* Ga1 N1, vacant Ga site complexed with a Sc substitutional on Ga (Va_{Ga}–Sc_{Ga}), charge -1, spin 1, about Cs symmetry, nucleus: Ga with 4 N at 1.92 to 1.96 Å, 1.92 Å from the atom with the most spin, mean of 2 alike: PBEsol on HSE06 geometries nuclear quadrupole coupling constant (NQCC) of gallium-69 12.5 MHz, site spin magnetisation (Voronoi-cell integration) -0.002 electrons